Simulation summary

r²SCAN+rVV10 run on MeCHO adsorbed on hydroxylated anatase TiO2(001), with 4.7 terminal OH per nm², undissociated, 0.78 molecules/nm² (remark: the real surface's reconstruction is left out; at best metastable, as a reacted form is lower in r2SCAN+rVV10) finished: minimum O-Ti distance between adsorbate O and surface Ti = 2.30 angstrom, largest-magnitude change in C-O bond length on adsorption (signed) = 0.019 angstrom, largest change in C-C bond length on adsorption = -0.017 angstrom, largest-magnitude change in C-H bond length on adsorption (signed) = -0.013 angstrom
RPBE//rev-vdW-DF2 run on NH3* on Ir(111) at an acac precoverage of 3.1 nm⁻², 1.61 nm² cell, acac: acetylacetonate (remark: the same calculation in rev-vdW-DF2 missed its lab check on clean surfaces; the layer rearranges into a higher form than its reference, and a lower one may exist; the layer has a lower arrangement that the search missed; the search may have missed a lower arrangement of the layer) finished: adsorption energy E_ads (negative = bound) = 0.05 eV
DFT-HSE06 run on wurtzite ZnO in P63mc, Fe on Zn's site, in its lowest form at each charge (remark: not checked against measurements) finished: trace of the relaxation volume tensor for q = +1, EF at the VBM = 2.0 Å3, relaxation volume of the defect with charge +1, electron chemical potential at the CBM = 4.5 Å3, slope of defect formation energy vs. (001) biaxial tensile strain, charge state +1, Fermi level at VBM = -36 meV/%, linear coefficient of E_f(ε) for uniaxial stress in the [100] direction, ε > 0 in tension, charge state +1, εF at the VBM = -10 meV/%
DFT (LDA) run on ZrO2:Ce (Pca2₁, Ce on 6.25% of cation sites), (111) film, -3% biaxial strain, one Zr30Ce2O64 SQS (remark: not checked against measurements) finished: theoretical band gap (counting any defect levels) = 2.26 eV
transition-state theory on optB88-vdW//r²SCAN+rVV10 run on clean TiN(100), MoOF4 adsorbed on a full inhibitor layer of acetylacetone (enol) (bound by Hacac → C5H7O2* + ½ H2; 3.4 per nm²), less one molecule per cell,, at a gas pressure of 10 Pa, in a 1.78 nm² simulation cell (remark: not checked against measurements; its electronic state is in doubt; with estimated vibrations) finished: common logarithm of the fraction of sites occupied by the intact molecule at equilibrium at 400 °C, disregarding reactions = 0.0
PBEsol on r²SCAN+rVV10 geometries run on substrate-free HfO2 film with a thickness of 6 cation layers, cut parallel to the (001) plane of the polar Pca21 crystal, P along c, adsorption of 1 NH2⁻ on the P+ surface and 1 H⁺ on the P− surface per 26 Å² (remark: not checked against measurements; rough, as the bare film leaves this phase) finished: E_ads per charge pair put on the faces of the bare film by taking up NH3 (negative if favourable) = -0.259 eV
r²SCAN+rVV10 run on α-cristobalite SiO2(101) with 4.9 single silanols per nm², band of the torsion of OH bonded to Si (one mode per cell) at the reacting site after the step O-H* + Si(nPr)(OMe)3 → O-Si(nPr)(OMe)2* + MeOH, 1.6 nm² cell (remark: not checked against measurements; the product may have lower forms) finished: integrated IR absorption intensity per cell, polarised along the surface normal = 0.0 km/mol
scalar-relativistic r²SCAN run on aluminum–zirconium neutral-atom pair in isolation, best candidate found for the electronic ground state finished: energy of the second-lowest electron configuration found relative to the lowest at r = 0.2 Å = 0.69 eV, energy of the second-lowest electron configuration found relative to the lowest at r = 0.45 Å = 0.69 eV, energy of the second-lowest electron configuration found relative to the lowest at r = 0.6 Å = 0.31 eV, energy of the second-lowest electron configuration found relative to the lowest at r = 0.7 Å = 0.69 eV, energy of the second-lowest electron configuration found relative to the lowest at r = 0.8 Å = 0.82 eV, energy of the second-lowest electron configuration found relative to the lowest at r = 0.9 Å = 0.87 eV
rev-vdW-DF2 run on SiF2 on the Co/Si-terminated (100) surface of CoSi (remark: this method missed its lab check on binding energies) finished: Gibbs adsorption energy within the harmonic approximation at 200 °C and 10 Pa = -0.89 eV, Gibbs adsorption energy within the harmonic approximation at 300 °C and 10 Pa = -0.65 eV, Gibbs adsorption energy within the harmonic approximation at 400 °C and 10 Pa = -0.41 eV
DFT-PBEsol run on WSi2, (2 2 -1) surface, C11b structure, unreconstructed, vicinal to (110), lowest-energy edge termination in PBEsol at midway chemical potentials, whose least coordinated atom is Si with 5 neighbours, with 1 more Si atom per period than the crystal and its terraces would have (remark: not checked against measurements) finished: vacuum work function = 4.40 eV
r²SCAN-D4//PBE0-D3(BJ) run on the gas-phase reaction Al(C2H5)2Cp → Al(C2H5)Cp + C2H5 (remark: not checked against measurements) finished: enthalpy of reaction at 298 K = 270.3 kJ/mol
ωB97M-V without VV10//ωB97X-D3(BJ) run on gaseous Pt(O2CH)2, name: bis(formato)platinum finished: dipole moment = 0.00 D